| Compound | Case | Functional | Remark | Kinetic isotope effect on the forward rate, hydrogen over deuterium (at 125 °C) | Kinetic isotope effect on the forward rate, hydrogen over deuterium (at 400 °C) |
|---|---|---|---|---|---|
| regular Si-O bond near the interface of HfO2/SiO2 on Si0.75Ge0.25(001) strained to Si | 0.5 Å into the amorphous SiO2 from interface 1, the upper (001) face of Si0.75Ge0.25 against SiO2, total charge 0, reaction: Si-O + H2 → Si-H + H-O | r2SCAN + harmonic transition-state theory | one path at one site in one model; may include a change elsewhere in the stack; the reactants have a lower arrangement; only H's modes are counted; no tunnelling; not checked against measurements | 1.9 | 2.0 |